{"compound": "SrTi4(AsO4)6", "space_group": "No. 148", "method": "r2SCAN meta-GGA", "elastic modulus c11 [GPa]": 99.6, "elastic modulus c12 [GPa]": 14.3, "elastic modulus c13 [GPa]": 47.6, "elastic modulus c33 [GPa]": 151, "elastic modulus c44 [GPa]": 52.1, "elastic modulus c14 [GPa]": -6.4}